DFT results

compound  symmetry  method  result
Al₇Te₁₀  R32, rhombohedral  r2SCAN+rVV10  11 component of the elastic stiffness tensor in Voigt notation 42.3 GPa; 12 component of the elastic stiffness tensor in Voigt notation 10.9 GPa; 13 component of the elastic stiffness tensor in Voigt notation 12.6 GPa; 33 component of the elastic stiffness tensor in Voigt notation 59.0 GPa; 44 component of the elastic stiffness tensor in Voigt notation 16.6 GPa; 14 component of the elastic stiffness tensor in Voigt notation -1.6 GPa
Cr₂RhTe₆  P3̄1m, trigonal  r2SCAN+rVV10  largest sphere-integrated spin magnetic moment 3.02 μ_B
NaRhTe2  P-3m1  r2SCAN+rVV10 shifted to the HSE06 gap  refractive index at 589 nm (E ⊥ c) 4.05; index of refraction along c at a wavelength of 589 nm 2.73
La₄CoRh  C2/m, monoclinic  r2SCAN  44 component of the elastic stiffness tensor in Voigt notation 15.6 GPa; 55 component of the elastic stiffness tensor in Voigt notation 14.4 GPa; 66 component of the elastic stiffness tensor in Voigt notation 10.0 GPa; 15 component of the elastic stiffness tensor in Voigt notation -5.8 GPa; 25 component of the elastic stiffness tensor in Voigt notation 2.9 GPa; 35 component of the elastic stiffness tensor in Voigt notation -8.4 GPa
TaFe₄Au  F4̄3m, cubic  r2SCAN  shortest Fe–Fe bond length 2.40 Å; nearest-neighbour bond length d(Ta–Fe) 2.84 Å; nearest-neighbour bond length d(Fe–Au) 2.85 Å
C₂₆H₂₀FeN₁₀O₄S₂  P1̄, triclinic  r2SCAN+rVV10  nearest-neighbour bond length d(O–H) 0.98 Å; nearest-neighbour bond length d(C–H) 1.08 Å; nearest-neighbour bond length d(C–N) 1.18 Å; nearest-neighbour bond length d(C–O) 1.35 Å; shortest C–C bond length 1.38 Å; nearest-neighbour bond length d(C–S) 1.61 Å
Sr₂Pd₅Zn₄  Fmmm, orthorhombic  r2SCAN  calculated E_g 0.00 eV
AuTaS₂  P6₃/mmc, hexagonal  r2SCAN  Au 5d PDOS per atom integrated over occupied states 9.6; Au 5d-band center vs. E_F (occupied states) -4.22 eV; Ta 5d PDOS per atom integrated over occupied states 4.1; Ta 5d-band center vs. E_F (occupied states) -3.55 eV; S 3p PDOS per atom integrated over occupied states 4.5; S 3p-band center vs. E_F (occupied states) -4.89 eV
Cu₅O₄(AsO₄)₂  P1̄, triclinic  r2SCAN  hole effective mass at 2° from the b axis 3.1 m0; hole mass 11° off [101̄] 20 m0; hole mass 22° off [111] 39 m0
La₅Cu₃  P4/mmm, tetragonal  r2SCAN  La 5d PDOS per atom integrated over occupied states 2.3; La 5d-band center vs. E_F (occupied states) -1.45 eV; La 4f PDOS per atom integrated over occupied states 0.1; La 4f-band center vs. E_F (occupied states) -1.14 eV; Cu 3d PDOS per atom integrated over occupied states 9.7; Cu 3d-band center vs. E_F (occupied states) -3.01 eV
Ru₂AlAs  P4/mmm, tetragonal  r2SCAN  plasma frequency ω_p 5.55 eV; root-mean-square Fermi velocity 8.07 ×10⁵ m/s; λ × ρ_0 13.5 ×10⁻¹⁶ Ω m²; smallest intraband plasma frequency 5.40 eV; largest principal value of ω_p 5.85 eV; resistivity–mean free path product along the best axis 12.9 ×10⁻¹⁶ Ω m²
Y₄Rh₉Ga₅  R3̄m, rhombohedral  r2SCAN  imaginary part of the interband dielectric function at 3 eV 9.4; imaginary part of the interband dielectric function at 5 eV 7.7
Tl₂MgUSe₄  P2/m, monoclinic  HSE06  calculated E_g 1.67 eV
C₈H₂₄Br₃N₄O₄Pd  C2, monoclinic  r2SCAN+rVV10  N 2p PDOS per atom integrated over occupied states 3.9; N 2p-band center vs. E_F (occupied states) -7.09 eV; H 1s PDOS per atom integrated over occupied states 0.5; H 1s-band center vs. E_F (occupied states) -6.44 eV; Pd 4d PDOS per atom integrated over occupied states 8.5; Pd 4d-band center vs. E_F (occupied states) -4.04 eV
C₉H₁₄CuF₃O₃S  P1̄, triclinic  r2SCAN+rVV10  hole eff. mass (2° from a) 33 m0
Sc₄FeAg₃  P4/mmm, tetragonal  r2SCAN  L* value 70; a* 6; CIELAB b* (+ yellow, − blue) 1; C* 7
Y3Ir2  R-3c  r2SCAN  L* value 75; a* 1; CIELAB b* (+ yellow, − blue) -1; C* 2
MoPd₄Pt₅  P4/mmm, tetragonal  r2SCAN  plasma frequency ω_p 5.97 eV; root-mean-square Fermi velocity 3.95 ×10⁵ m/s; λ × ρ_0 6.44 ×10⁻¹⁶ Ω m²; smallest intraband plasma frequency 3.68 eV; largest principal value of ω_p 6.84 eV; resistivity–mean free path product along the best axis 4.83 ×10⁻¹⁶ Ω m²
Zr6Co2Ni  Immm  r2SCAN  nearest-neighbour bond length d(Zr–Co) 2.49 Å; nearest-neighbour bond length d(Zr–Ni) 2.70 Å
Sr5CaAg2  Immm  r2SCAN  nearest-neighbour bond length d(Sr–Ag) 3.23 Å; nearest-neighbour bond length d(Sr–Ca) 4.15 Å
Mg₈AuZn₂  Immm, orthorhombic  r2SCAN  Au 5d PDOS per atom integrated over occupied states 9.8; Au 5d-band center vs. E_F (occupied states) -5.21 eV; Zn 3d PDOS per atom integrated over occupied states 10; Zn 3d-band center vs. E_F (occupied states) -7.57 eV
Ba₂Au₇Zn  P4̄m2, tetragonal  r2SCAN  imaginary part of the interband dielectric function at 0.5 eV 41; imaginary part of the interband dielectric function at 0.75 eV 20; imaginary part of the interband dielectric function at 1 eV 32; imaginary part of the interband dielectric function at 1.25 eV 27; imaginary part of the interband dielectric function at 1.5 eV 21; imaginary part of the interband dielectric function at 2 eV 14
PaIr₃  Pm3̄m, cubic  r2SCAN  D(E_F) with spin-orbit interaction 0.41 per eV per atom
KLaPdO₃  C2/m, monoclinic  r2SCAN  linear pressure coefficient of E_g 2.3 meV/GPa; calculated dE_g/d ln V -0.15 eV; calculated direct band gap deformation potential ∂E_g,dir/∂ln V -0.79 eV; B 67.8 GPa